Simulation summary

With LDA, we obtain for chalcopyrite ZnSiN₂ (+2% biaxial strain parallel to (110)) (remark: without LO-TO splitting) a highest-frequency Γ mode without LO–TO splitting of 861 cm^-1.
Calculations on W2TiSiC4 (space group P3m1) with HSE06 yield a DOS within ~0.2 eV of E_F of 0.359 states/eV per atom.
Calculations on KRbIn₂As₂O (space group Cm, No. 8) (under +1.5% shear between [010] and [100]) with r²SCAN yield an energy relative to the unstrained structure of 0.377 meV/atom and a shear stress of 0.299 GPa.
Calculations on ZrSi₂Ge (space group I4/mmm, No. 139) with PET-OMAD-S (machine-learned potential) yield a polycrystalline shear modulus in the Voigt-Reuss-Hill approximation of 39.32 GPa, an E_Hill of 106.4 GPa, a single-crystal elastic constant C11 of 182.2 GPa, a single-crystal elastic constant C12 of 143.5 GPa, a single-crystal elastic constant C13 of 59.49 GPa and a single-crystal elastic constant C33 of 200.4 GPa.